First-principles data

WB₂Se₃S (space group P3m1), carriers: holes by PBEsol, with the gap widened to HSE06's -> electronic permittivity with the gap widened to HSE06's 8.8, static permittivity with the gap widened to HSE06's 9.3
Pa₃Ir₃Sb₄ (space group I-43d) by r²SCAN+rVV10 -> computed band gap 0.47 eV
ordered Mg₀.₅Zn₀.₅F₂ (space group P2₁/c) by r2SCAN meta-GGA -> shear modulus 45 GPa, Young's modulus 120 GPa
Ca₂TaN₃ (space group C2/m), gap: HSE06, wavelength: 589, thickness: 500 by r2SCAN meta-GGA -> computed Kane energy of the transition across the least direct gap 1.77 eV